Calculated properties

crystal, space group, method, shear elastic modulus [GPa], Young modulus [GPa]
tetragonal Nb5Ge3, -, r2SCAN, 113, 285
Ni5Ir, C2/m, r2SCAN, 106, 276